{"compound": "a-InGaZnO₄ cooled at a rate of 270 × 10¹² K/s", "system": "In atom (neighbours O at 2.04, 2.25 and 2.36 Å; H at 1.92 Å; nearest metal In at 3.30 Å; 1.8 Å from the defect) with the most spin in its sphere at an O vacancy holding one H (charge 0; as H on metal; the missing O was bonded to 2 In and 1 Zn; nearest metals In at 1.8 Å, In at 2.0 Å, In at 2.6 Å, Ga at 3.2 Å and Ga at 3.3 Å)", "method": "HSE06 on r2SCAN geometries", "remark": "a learned potential made the glass; this form is never the stable one in HSE06", "net s spin on the atom (in its PAW sphere) [electrons]": 0.155, "net p spin on the atom (in its PAW sphere) [electrons]": 0.092, "net d spin on the atom (in its PAW sphere) [electrons]": 0.004}